With r²SCAN, we obtain for LaRh₃B (lanthanum rhodium boride) in #221 (remark: the magnetic order is undecided) a net spin moment of 0.11 μB per atom. With r²SCAN+rVV10, we obtain for melilite-type Ba₂ZnGe₂O₇ a mean atomic volume of 16.0 Å3/atom. With HSE, we obtain for Pb₂TiO₄ (lead titanium oxide) in #62 a theoretical bandgap of 3.50 eV. With r²SCAN, we obtain for intermetallic La₃Pd₄Al₄ in #71 an incompressibility of 93 GPa.